[GGA-PBEsol] ThCr2Si2-type Co2SrSi2 (space group I4/mmm, No. 139): DOS within ~0.2 eV of EF = 0.445 states/eV per atom, Drude plasma energy ħω_p averaged over directions = 3.716 eV, basal-plane Drude plasma energy ħω_p = 3.344 eV, c-axis unscreened plasma energy = 4.367 eV, mean ρ0 × λ over crystal directions = 17.79 10⁻¹⁶ Ω m², ρλ perpendicular to the c-axis = 19.38 10⁻¹⁶ Ω m²
[r²SCAN] WNb2Al intermetallic (space group P4/mmm, No. 123): DOS within ~0.2 eV of EF = 0.645 states/eV per atom, average Fermi velocity = 3.216 10⁵ m/s, Drude plasma energy ħω_p averaged over directions = 3.792 eV, basal-plane Drude plasma energy ħω_p = 4.128 eV, c-axis unscreened plasma energy = 3.009 eV, mean ρ0 × λ over crystal directions = 13.92 10⁻¹⁶ Ω m²
[r²SCAN] Pt2CuAl (space group P4/mmm): DOS within ~0.2 eV of EF = 0.186 states/eV per atom, average Fermi velocity = 6.707 10⁵ m/s, Drude plasma energy ħω_p averaged over directions = 4.320 eV, basal-plane Drude plasma energy ħω_p = 3.798 eV, c-axis unscreened plasma energy = 5.210 eV, mean ρ0 × λ over crystal directions = 20.69 10⁻¹⁶ Ω m²
[GGA-PBEsol] Zr3TaC4 (space group Cmmm): DOS within ~0.2 eV of EF = 0.222 states/eV per atom
[GGA-PBEsol] CaCu5-type Pt5Sr, -2.4% (10-10) biaxial strain: DOS within ~0.2 eV of EF = 0.564 states/eV per atom, strain energy = 22.39 meV/atom, mean in-plane stress (negative in compression) = -8.519 GPa
[AM05] PdNi2Sn (space group P4/mmm) (remark: doubtful: the average over energy may be far from the value at the Fermi level itself, and can even change the other way): DOS within ~0.2 eV of EF = 0.613 states/eV per atom
[vdW-DF3-opt1] Hf3Ga5 intermetallic (space group Pmmm, No. 47): DOS within ~0.2 eV of EF = 0.470 states/eV per atom
[LAK] CaNi3Al2 intermetallic (space group P6/mmm, No. 191) (remark: doubtful): DOS within ~0.2 eV of EF = 0.385 states/eV per atom
[HSE] Ba2Zn3Ag intermetallic (space group R-3m, No. 166): DOS within ~0.2 eV of EF = 0.735 states/eV per atom
[DFT-LDA] cubic FeBaO3, -1.2% (111) biaxial strain: DOS within ~0.2 eV of EF = 0.248 states/eV per atom, spin polarization near the Fermi level = -30.00 %, largest on-site spin moment = 2.652 μB, strain energy = 4.600 meV/atom, mean in-plane stress (negative in compression) = -5.088 GPa
[WC] Nb2C (space group P-3m1), -1.2% uniaxial strain along [0001]: DOS within ~0.2 eV of EF = 0.492 states/eV per atom, average Fermi velocity = 3.010 10⁵ m/s
[BEEF-vdW] Al2In2N3As (space group Pmm2, No. 25): DOS within ~0.2 eV of EF = 0.122 states/eV per atom